{"compound": "OF2", "space_group": "Pnma", "method": "r²SCAN", "calculated bandgap [eV]": 3.24}